Simulation summary

formula & system & method & remark & ¹⁷O NMR quadrupolar coupling parameter C_Q [MHz] \\
\hline
amorphous InGaZnO4 of low density (4.75 g/cm³) & O atom (bonded to 1 In, 1 Ga and 1 Zn; to 2 In and 1 Ga without the defect; 1.79 Å from the defect) at an O vacancy (charge +2; the missing O was bonded to 1 In, 1 Ga and 1 Zn; nearest metals Zn at 1.9 Å, In at 2.2 Å, Ga at 2.5 Å, Ga at 3.2 Å and Ga at 3.3 Å) & HSE06 on r2SCAN geometries & such values missed their lab check; a learned potential made the glass & 5.96 \\